Simulation summary

r²SCAN+rVV10 with HSE06 band edges run on PtSe₂(0001) (P-3m1)/PbTi₃O₇(001) (P2₁/m) interface (remark: this method failed a lab check: a barrier's change between two metals on one substrate) finished: electron barrier height = 1.75 eV, hole barrier height = 1.54 eV
r²SCAN+rVV10 with HSE06 band edges run on Pd(001) on an Al-terminated LiAlO₂(101) substrate finished: electron barrier height = 3.58 eV